Task: estimate the rev-vdW-DF2 result for MoCl4 adsorbed on Si-terminated Mo3Si(110) precovered with 14.8 H per nm² (1.35 nm² cell) (remark: this method missed its lab check on clean surfaces; an adsorbed state may be short-lived).
Answer: adsorption energy ΔE_ads (exothermic negative) -2.96 eV

Q: What does HSE06-D3//r²SCAN+rVV10 give for CH₄ adsorption complex on hydroxylated α-Al₂O₃(1-102) (4.1 terminal OH/nm², 4.1 bridging OH/nm²) (molecular adsorption, coverage 0.82 nm⁻²) (remark: not checked against measurements)?
A: The adsorbate binding energy E_b (more negative = stronger binding) is -0.23 eV.